According to AMSET without the carriers' screening of phonons (r2SCAN's bands fitted to HSE06's, with spin-orbit coupling), ilmenite-type CuVO3 [R-3] has an n-type carrier mobility at 900 K computed with AMSET of 1 cm2/V·s, a maximum n-type power factor at 900 K (AMSET) of 7.5 μW/(cm K²), a thermoelectric power from AMSET for 10¹⁹ electrons/cm³ at 900 K of -652 uV/K, a peak dimensionless figure of merit for electron carriers at 900 K with an assumed phonon thermal conductivity κ_ph of 0.60, a second-best-axis μ_n at 900 K computed with AMSET of 1 cm2/V·s and an electron POP scattering rate at 900 K (undoped crystal) of 378.1 per ps. At the AMSET without the carriers' screening of phonons (r2SCAN's bands fitted to HSE06's, with spin-orbit coupling) level, SnSe5 [C2/m] shows an n-type carrier mobility at 900 K computed with AMSET of 16 cm2/V·s, a maximum n-type power factor at 900 K (AMSET) of 18.7 μW/(cm K²), a thermoelectric power from AMSET for 10¹⁹ electrons/cm³ at 900 K of -437 uV/K, a peak dimensionless figure of merit for electron carriers at 900 K with an assumed phonon thermal conductivity κ_ph of 0.96, a second-best-axis μ_n at 900 K computed with AMSET of 21 cm2/V·s and an electron POP scattering rate at 900 K (undoped crystal) of 269.2 per ps. According to AMSET, without screening, in r2SCAN with spin-orbit coupling, CdInAlTe4 [I-4] (temperature: 900, carriers: electrons, doping: 19) has an n-type carrier mobility at 900 K computed with AMSET of 16 cm2/V·s, a thermoelectric power from AMSET for 10¹⁹ electrons/cm³ at 900 K of -425 uV/K and a maximum n-type power factor at 900 K (AMSET) of 13.6 μW/(cm K²). At the AMSET without the carriers' screening of phonons (r2SCAN's bands fitted to HSE06's, with spin-orbit coupling) level, CdBeS2 [I-42d] shows an n-type carrier mobility at 900 K computed with AMSET of 24 cm2/V·s, a maximum n-type power factor at 900 K (AMSET) of 3.8 μW/(cm K²), a thermoelectric power from AMSET for 10¹⁹ electrons/cm³ at 900 K of -279 uV/K, a peak dimensionless figure of merit for electron carriers at 900 K with an assumed phonon thermal conductivity κ_ph of 0.28, a second-best-axis μ_n at 900 K computed with AMSET of 25 cm2/V·s and an electron POP scattering rate at 900 K (undoped crystal) of 214.5 per ps. At the AMSET without the carriers' screening of phonons (r2SCAN's bands fitted to HSE06's, with spin-orbit coupling) level, Cu2Zn3Sb4O16 [P1] shows an n-type carrier mobility at 900 K computed with AMSET of 0.0 cm2/V·s, a maximum n-type power factor at 900 K (AMSET) of 0.2 μW/(cm K²), a thermoelectric power from AMSET for 10¹⁹ electrons/cm³ at 900 K of -508 uV/K, a peak dimensionless figure of merit for electron carriers at 900 K with an assumed phonon thermal conductivity κ_ph of 0.02, a second-best-axis μ_n at 900 K computed with AMSET of 0.0 cm2/V·s and an electron POP scattering rate at 900 K (undoped crystal) of 1239.1 per ps. At the AMSET without the carriers' screening of phonons (r2SCAN's bands fitted to HSE06's, with spin-orbit coupling) level, In3GaO6 [R3] (temperature: 900, bands: hse06, carriers: electrons, doping: 19) shows an n-type carrier mobility at 900 K computed with AMSET of 29 cm2/V·s, a second-best-axis μ_n at 900 K computed with AMSET of 30 cm2/V·s, a fraction of electron scattering due to polar phonons in the pure crystal at 900 K of 98 %, an electron POP scattering rate at 900 K (undoped crystal) of 251.3 per ps, a μ_n from AMSET at 900 K and 10¹⁹ electrons/cm³ of 25 cm2/V·s and an electron conductivity σ_n at 900 K (10¹⁹ electrons/cm³, AMSET) of 40 S/cm. At the AMSET without the carriers' screening of phonons (r2SCAN's bands fitted to HSE06's, with spin-orbit coupling) level, monoclinic gallium sesquioxide shows an n-type carrier mobility at 900 K computed with AMSET of 18 cm2/V·s, a maximum n-type power factor at 900 K (AMSET) of 2.5 μW/(cm K²), a thermoelectric power from AMSET for 10¹⁹ electrons/cm³ at 900 K of -257 uV/K, a peak dimensionless figure of merit for electron carriers at 900 K with an assumed phonon thermal conductivity κ_ph of 0.18, a second-best-axis μ_n at 900 K computed with AMSET of 18 cm2/V·s and an electron POP scattering rate at 900 K (undoped crystal) of 327.2 per ps. At the AMSET without the carriers' screening of phonons (r2SCAN's bands fitted to HSE06's, with spin-orbit coupling) level, Zn3SeS2 [Cc] shows an n-type carrier mobility at 900 K computed with AMSET of 57 cm2/V·s, a maximum n-type power factor at 900 K (AMSET) of 4.7 μW/(cm K²), a thermoelectric power from AMSET for 10¹⁹ electrons/cm³ at 900 K of -227 uV/K, a peak dimensionless figure of merit for electron carriers at 900 K with an assumed phonon thermal conductivity κ_ph of 0.33, a second-best-axis μ_n at 900 K computed with AMSET of 56 cm2/V·s and an electron POP scattering rate at 900 K (undoped crystal) of 144.0 per ps.